Calculated properties

| Crystal | Space group | Functional | Volume per atom [Å³ per atom] |
|---|---|---|---|
| Ba6PN2 | C2/m | SevenNet-l3i5 (machine-learned potential) | 41.2 |